First-principles data

HSE06 run on amorphous Al2O3 on amorphous InGaZn4O7, added Zn atom (bonded to 4 O at 1.92 to 2.11 Å; 2.1 Å into the amorphous Al2O3 from the interface) at Zn on Al's site (charge -1; 2.1 Å into the amorphous Al2O3 from the interface) in a stack (remark: one small model of the interface) finished: q_IAO(Zn) in the ground state = 1.54 e